DFT results

We ran GGA-PBEsol on Au3Bi3Te5Se in Cm (remark: without LO-TO splitting) and found that its highest phonon wavenumber at q = 0 (without LO–TO splitting) is 157 1/cm.
When In2NSb in R3m is calculated with GGA-PBEsol, the calculated Eg is 0.0 eV.
We ran rVV10 on C6H14N8NiO2 in P2_1/c and found that its calculated Eg is 1.2 eV.
We ran r²SCAN+D3(BJ) on C4H8N2Te4 in C2/m (remark: without LO-TO splitting) and found that its highest phonon wavenumber at q = 0 (without LO–TO splitting) is 3257 1/cm.
When Ta2Mo5 in C2/m is calculated with PET-OMAD-S (machine-learned potential), the volume per atom is 16 A^3/atom.
When Ba4BiI5 in Immm (+3.38% shear strain between [010] and [001]) is calculated with GW (G₀W₀@r²SCAN), the calculated Eg is 2.5 eV.
We ran SevenNet-0 (machine-learned potential) on YGaCO in R-3m and found that its elastic constant C44 is 65.32 GPa, its Poisson's ratio (Voigt–Reuss–Hill average) is 0.303, its polycrystalline longitudinal sound velocity is 6.664 km/s, its transverse sound velocity vt of the polycrystalline aggregate is 3.540 km/s and its ΘD (elastic) is 489.9 K.
When Zr5CdPb3 in P6_3/mcm ((0001) in-plane biaxial strain of -1%) is calculated with r²SCAN, the average DOS within approximately ±0.4 eV of the Fermi level is 0.722 states/eV per atom, the strain energy Es is 3.675 meV per atom and the average in-plane stress (tensile positive) is -2.485 GPa.
We ran r²SCAN on CoPdNi2Si4 in Pm and found that its shortest Si nearest-neighbour distance is 2.230 Å and its longest center-to-vertex distance in the Si coordination polyhedron is 2.760 Å.
When Au5Zn4Pb in P4/mmm (on the lattice of Au5Zn4Ge) is calculated with LAK, the average DOS within approximately ±0.2 eV of the Fermi level is 0.251 states/eV per atom.
When C5H12O4 in I-4 (at 8 GPa) is calculated with DSH, the calculated Eg is 9.3 eV.
When Pt4SiGe3 in Pmm2 (constrained to the Sn4SiGe3 lattice) is calculated with r²SCAN, the average nearest-neighbor distance is 2.538 Å and the Pt-site bond length averaged over the 4 nearest neighbours is 2.563 Å.